1. In6Ga4P6SbAs3 (Pm): HSE (remark: doubtful: it includes the strain energy of another functional's geometry) ΔH<sub>mix</sub> relative to In<sub>3</sub>Ga<sub>2</sub>P<sub>3</sub>As<sub>2</sub> (Cm) and In<sub>3</sub>Ga<sub>2</sub>P<sub>3</sub>Sb<sub>2</sub> (Cm) -0.856 meV per atom